Computed values

Formula	Theory	Remark	n-type Schottky barrier height [eV]	p-type Schottky barrier height [eV]
Ta4N5(100)/Zn2V2O7(111) interface	r2SCAN+rVV10 with HSE06 band edges	this method failed a lab check: a barrier's change between two metals on one substrate	0.38	3.07